Simulation summary

* gaseous SiCpH2, name: (cyclopentadienyl)dihydridosilicon: ωB97M-V//ωB97X-D3(BJ) Si 3p share of the extra electron's orbital in the rearranged anion 65 %, Si 3s share of the extra electron's orbital in the rearranged anion 22 %, H 1s share of the extra electron's orbital in the rearranged anion 7 %, C 2p share of the extra electron's orbital in the rearranged anion 5 %, root-mean-square radius of the extra electron's orbital in the rearranged anion 1.8 Å